First-principles data

compound, symmetry, method, magnetic moment [Bohr magnetons per atom]
TcBa₂LiO₆, Fm3̄m, r2SCAN+rVV10, 0.00